Calculated properties

1. (0001)-oriented LaSeI surface (space group No. 166): r²SCAN+rVV10 semilocal ionization energy 6.17 eV, EA (semi-local DFT) 3.49 eV
2. Ba2ZnF6 (space group I4/mmm): r2SCAN magnetic moment 0.00 μB/atom
3. ScGaN<sub>2</sub> (space group No. 26): HSE06 magnetic moment 0.00 μB/atom
4. AlSbO4 (space group I41md), (100) surface: r²SCAN+rVV10 VBM depth below vacuum 7.96 eV
5. (110)-oriented L12 NbRu<sub>3</sub> surface: PBE surface energy 2.55 J/m2
6. BaRh4Al2P2 (space group I4/mmm): r2SCAN magnetic moment 0.00 μB/atom
7. BaSc<sub>4</sub>Au<sub>3</sub>In (space group No. 129): r2SCAN mean atomic volume 24.4 Å³/atom
8. LaCd<sub>3</sub>P<sub>3</sub> (space group No. 62): r2SCAN mean atomic volume 23.1 Å³/atom
9. KLiTe (space group P4/nmm): an optimally tuned hybrid (PBE-based, with a spin-orbit correction) offset of the lowest direct gap above the band gap, calculated with the optimally tuned hybrid 0.00 eV
10. BeCo<sub>2</sub>O<sub>4</sub> (space group No. 164): r2SCAN density 5.57 g/cm³, E<sub>compound</sub> − E<sub>competing</sub> phases 51 meV atom⁻¹, energy of cohesion 5.27 eV per atom
11. U<sub>2</sub>NiC<sub>2</sub> (space group No. 139): r2SCAN mean atomic volume 14.6 Å³/atom
12. Si: the Si(001) surface with 1 B, 1 P and 3 H added, and 1 Si removed, structure 93ce38: r2SCAN energy change from the start -1.51 eV
13. GeTe<sub>3</sub> (space group No. 12): r²SCAN+rVV10 magnetic moment 0.00 μB/atom
14. negatively charged NV center in cubic SiC strained by (−1%, −1%, −1%): ΔSCF r²SCAN with Berry-phase dipoles Δμ<sub>z</sub> 0.528 D
15. SiO2: α-quartz with 1 O and 1 H added, in charge state +1, structure f59cdb: PBEsol energy change from the start 0.23 eV
16. (0001)-oriented Li<sub>2</sub>PbCl<sub>6</sub> surface (space group No. 162): r²SCAN+rVV10 semilocal ionization energy 8.38 eV, EA (semi-local DFT) 6.48 eV